Simulation summary

Within DFT (PBEsol), monoclinic ordered NaBa₀.₅Sr₀.₅BO₃ in Cm is found to have an effective mass of electrons of 0.51 mₑ.
tetragonal WTiO₄ in I4₁md (+0.8% biaxial strain in the (001) plane) was studied in DFT (PBEsol), where its V/N equals 10.9 Å3/atom.
Within WC, orthorhombic Ni₄HfSi₃ in Cmm2 (remark: doubtful: it includes the strain energy of another functional's geometry) is found to have a heat of formation of -0.44 eV atom⁻¹.
Experiment gives unstrained SnSe (orthorhombic, distorted NaCl, Pnma) a hole mass of 0.15 m_e. Within rVV10, SnSe in P21/m (-1% uniaxial strain along [100]) (remark: doubtful) is found to have a hole effective mass m_h* harmonically averaged over directions of 0.161 mₑ.
rhombohedral AgTmSe₂ in R3̄m was studied in SevenNet-l3i5 (machine-learned potential) (remark: doubtful: it relaxed to a cell whose proportions differ from the given one's by over 8%), where its lowest Γ-point phonon frequency excluding acoustic modes (imaginary reported as negative) equals 38.78 1/cm.
Within HSE03, rhombohedral ordered HfGa₀.₅Al₁.₅ in R3̄m is found to have an elastic modulus C44 of 101.2 GPa, a polycrystalline Poisson's ratio ν (Hill average) of 0.187, a polycrystalline longitudinal elastic wave velocity v_l of 5.550 km/s, a transverse acoustic velocity v_T in polycrystalline form of 3.445 km/s and a Debye temperature from elastic wave velocities of 439.1 K.
Within rev-vdW-DF2, rhombohedral MoSe₂ in R3̄m is found to have a density of electronic states g(E) within roughly 0.2 eV on either side of the Fermi level of 0.338 states/eV per atom.
1T-PtS₂ in P3̄m1 (+2% biaxial strain in the (10-10) plane) was studied in rVV10 (remark: doubtful), where its hole effective mass m_h* harmonically averaged over directions equals 0.398 mₑ.
Within OFR2, Cr5Ir in P4/mmm (-3% biaxial strain in the (001) plane) (remark: doubtful) is found to have a calculated E_g of 0.00 eV.
Within r2SCAN meta-GGA, LuTiTaO6 in P-31c is found to have a calculated direct band gap of 3.782 eV.
Within r2SCAN meta-GGA, purple plague (AuAl2) in Fm-3m (+1.5% shear strain between [001] and [110]) is found to have a spectral reflectance at 589 nm of 53.19 %, a refractive index at 589 nm of 0.723, a k at 589 nm of 1.791, a refractive index at 193 nm of 0.919 and a k at 193 nm of 2.029.
orthorhombic Ag₂CuAl₅ in Cmmm was studied in EAM (force field) (remark: without LO-TO splitting), where its ω_max(Γ) equals 300 1/cm.